{"formula": "amorphous Sb48Te35Se17", "xc": "r²SCAN with HSE06's shift", "remark": "a learned potential made the glass", "refractive index at 1550 nm": 4.990}